First-principles data

BeMoO4 (I-4) by r2SCAN, static, by perturbation theory → powder-averaged static SHG coefficient 1.71 pm/V, max. static d$_{eff}$ (all polarizations parallel) 2.34 pm/V
As1 F5 Tl2 (Fmm2) by r2SCAN, static, by perturbation theory → powder-averaged static SHG coefficient 2.11 pm/V, max. static d$_{eff}$ (all polarizations parallel) 3.51 pm/V
C1 F2 K1 O3 Y1 (R3m) by r2SCAN, static, by perturbation theory → powder-averaged static SHG coefficient 1.82 pm/V, max. static d$_{eff}$ (all polarizations parallel) 2.64 pm/V
WTeO5 (P21) by r2SCAN, static, by perturbation theory → powder-averaged static SHG coefficient 5.42 pm/V, max. static d$_{eff}$ (all polarizations parallel) 8.90 pm/V
K1 Li1 Nb2 O6 (R3) by r2SCAN, static, by perturbation theory → powder-averaged static SHG coefficient 14.48 pm/V, max. static d$_{eff}$ (all polarizations parallel) 19.26 pm/V
Zn$_2$SiO$_4$-II by r2SCAN, static, by perturbation theory → powder-averaged static SHG coefficient 0.19 pm/V, max. static d$_{eff}$ (all polarizations parallel) 0.26 pm/V
B1 Ge1 Li1 O4 (I$\bar{4}$) by r2SCAN, static, by perturbation theory → powder-averaged static SHG coefficient 1.55 pm/V, max. static d$_{eff}$ (all polarizations parallel) 2.12 pm/V
tetragonal PbTiO$_3$ by r2SCAN, static, by perturbation theory → powder-averaged static SHG coefficient 19.96 pm/V, max. static d$_{eff}$ (all polarizations parallel) 23.52 pm/V
Mo1 O6 Ti1 Zn1 (R3) by r2SCAN, static, by perturbation theory → powder-averaged static SHG coefficient 23.41 pm/V, max. static d$_{eff}$ (all polarizations parallel) 30.42 pm/V
B1 H1 O4 Te1 (P1) by r2SCAN, static, by perturbation theory → powder-averaged static SHG coefficient 5.96 pm/V, max. static d$_{eff}$ (all polarizations parallel) 10.79 pm/V
As1 Li1 S1 Si1 (P3m1) by r2SCAN, static, by perturbation theory → powder-averaged static SHG coefficient 13.06 pm/V, max. static d$_{eff}$ (all polarizations parallel) 17.03 pm/V
CaHCl (P-6m2) by r2SCAN, static, by perturbation theory → powder-averaged static SHG coefficient 1.40 pm/V, max. static d$_{eff}$ (all polarizations parallel) 2.03 pm/V
Mg2 Nb1 O6 Sc1 (R3) by r2SCAN, static, by perturbation theory → powder-averaged static SHG coefficient 1.12 pm/V, max. static d$_{eff}$ (all polarizations parallel) 1.48 pm/V
Cs2PoSe3 (Cm) by r2SCAN, static, by perturbation theory → powder-averaged static SHG coefficient 68.63 pm/V, max. static d$_{eff}$ (all polarizations parallel) 158.84 pm/V
wurtz-stannite Li$_2$CdGeS$_4$ by r2SCAN, static, by perturbation theory → powder-averaged static SHG coefficient 5.34 pm/V, max. static d$_{eff}$ (all polarizations parallel) 10.72 pm/V
As1 S2 Tl1 (Cc) by r2SCAN, static, by perturbation theory → powder-averaged static SHG coefficient 32.66 pm/V, max. static d$_{eff}$ (all polarizations parallel) 70.48 pm/V